Simulation summary

We ran G0W0@ωB97X-D3(BJ)//ωB97X-D3(BJ) on gaseous GaCl2(iPr-amd) (name: dichloro(N,N'-diisopropylacetamidinato)gallium) (remark: not checked against measurements) and found that its binding energy of occupied level 26, counted from the highest, with levels of like energy grouped is 26.3 eV, its binding energy of occupied level 27, counted from the highest, with levels of like energy grouped is 26.3 eV, its binding energy of occupied level 28, counted from the highest, with levels of like energy grouped is 26.4 eV, its binding energy of occupied level 29, counted from the highest, with levels of like energy grouped is 27.6 eV and its binding energy of occupied level 30, counted from the highest, with levels of like energy grouped is 30.0 eV.